First-principles data

According to HSE06, $\mathrm{V_{Cu}}^{×}$ (site 2 of 6) in Mg$_3$Cu$_8$Zn (Cm) (36-atom cell, from the pure elements) (remark: doubtful: it includes the strain energy of another functional's geometry) has a formation energy of 0.9 eV.
At the TM level, $\mathrm{V_{Al}}^{×}$ (next to 4 As) in In$_3$Al$_3$P$_2$As$_4$ (C222) (24-atom cell, from the pure elements) (remark: doubtful: it includes the strain energy of another functional's geometry) shows a formation energy of 3.7 eV.
At the PBEsol level, $\mathrm{Cd_{Ga}}$ in CaAg$_2$Ga$_2$ (I4/mmm) (1 in 18) shows a substitution energy of 0.5 eV.
At the PBEsol level, Al$_2$AsSb (Cm) shows a density of states within about 0.4 eV of the Fermi level of 0.324 states/eV per atom.
According to HSE06, Sr$_3$V$_2$AsO$_7$ (Cm) (close pair) has a calculated gap between filled and empty levels of 1.336 eV.
According to rev-vdW-DF2, a two-dimensional crystal of TiAsS$_4$ (P2/m) (1 layer) has a work function of 6.3 eV.
At the DD-r2SCANH level, a neutral Sr vacancy in SrCaSSe (R3m) (28-atom cell) shows a calculated widest gap near the Fermi level of 3.066 eV, a calculated gap between filled and empty levels of 0.676 eV, a net spin moment of the cell of 1.999 μB and a largest spin moment on one atom of 0.328 μB.
At the LDA level, $\mathrm{Ga_{Pt}}$ (site 1 of 3) in PtPdSi (Pm) (1 in 12) shows a density of states within about 0.4 eV of the Fermi level of 0.181 states/eV per atom.
At the PBEsol level, LaAg$_2$Zn (R$\bar{3}$m) shows a density of states within about 0.4 eV of the Fermi level of 0.658 states/eV per atom.
According to r2SCAN, $\mathrm{Pb_{Si}}$ (next to 3 Ge and 1 Sn) in Sn$_5$Ge$_4$Si$_3$ (P3m1) (1 in 9) has a calculated gap between filled and empty levels of 0.000 eV.
According to r2SCAN, Cu$_2$HfP$_2$ (P$\bar{3}$m1) has a density of states within about 0.4 eV of the Fermi level of 0.131 states/eV per atom.
At the r2SCAN level, $\mathrm{V_{Se}}^{×}$ (next to 1 As) in a sheet of AsSe$_2$ (30-atom cell) shows a height between the outermost atoms of 3.413 Å and a largest shift of a host atom of 0.633 Å.
According to PBEsol, a (010)-oriented surface of Ca$_2$PtP (Amm2) (6.4 Å film) has a work function of 3.6 eV.
According to r2SCAN, $\mathrm{Au_{Ga}}$ in chalcopyrite CuGaS$_2$ (25% Au) has a lattice constant a of 5.305 Å, a lattice constant c of 10.75 Å, a mean distance from the doped site to its 4 nearest neighbours of 2.429 Å and a change in volume per atom of 1.701 %.
At the PBEsol level, Ti$_2$VO$_4$ (Fdd2) shows a calculated band gap of 0.0 eV.
At the LDA level, $\mathrm{Na_{Rb}}$ in alpha-RbN$_3$ (I4/mcm) (1 in 8) (remark: doubtful: it includes the strain energy of another functional's geometry) shows a substitution energy of 0.6 eV.